DFT results

Task: estimate the r²SCAN+rVV10 result for Mg3MnTe4 (space group P-4m2).
Answer: highest phonon frequency 293 cm-1, mean phonon frequency 152 cm-1, Debye temperature of the mean phonon frequency 292 K, widest phonon gap 53 cm-1, zero point energy 28.3 meV/atom and isochoric specific heat at 298 K 0.295 J/(g K)

In experiments on Cu2GeS3 (Cc), the Debye temperature is 254 K (300 K).
Task: estimate the r2SCAN meta-GGA result for Cu2GeS3 (space group Cmc21).
Answer: highest phonon frequency 421 cm-1, highest longitudinal phonon frequency at gamma 418 cm-1, mean phonon frequency 208 cm-1, Debye temperature of the mean phonon frequency 398 K, widest phonon gap 61 cm-1 and zero point energy 38.6 meV/atom